DFT results

Crystal & Space group & Case & Method & Remark & Result \\
\hline
wurtzite GaN & P63mc & Fe on Ga's site next to interstitial N, charge -1, Cs symmetry, local vibrational mode: the 3rd highest of 3, in a phonon gap & HSE06 at r²SCAN's lattice & its lab check passed, but had no case like this & harmonic wavenumber 471 cm^-1 \\
amorphous HfO2 with 6.7 OH per nm² & - & O atom (bonded to C and Si, and to Hf of the surface) of intact adsorbed SiMe3(OMe), coverage 0.84 per nm² & r²SCAN+rVV10 & one small patch, and a learned potential made the glass & oxygen–carbon bond length 1.44 Å; oxygen–silicon bond length 1.70 Å; interatomic distance of the O-Hf bond (adsorbate to substrate) 2.39 Å; vertical distance above the highest heavy atom of the adsorbate-free surface -1.2 Å \\